Simulation summary

With DFT (r2SCAN), we obtain for trigonal CdMg₂S₄Zn (space group P3m1) (ordering with P3m1 symmetry, 10% of pairs unlike) a cell volume per atom of 22.5 Å3/atom.